Calculations on O vacancy decorated with 2 F atoms near the amorphous SiO2/amorphous InGaZnO4 interface (5.6 angstroms inside the SiO2 (amorphous) from interface 1) with HISS (remark: one site in one model; the same calculation in HSE06 missed its lab check) yield a (+1/0) charge transition level above the a-InGaZnO4 VBM of 2.00 eV.